Calculated properties

Q: What does r²SCAN give for yttrium zinc sulfide (Y2ZnS4) (space group Pnma)?
A: The bulk elastic modulus is 70 GPa.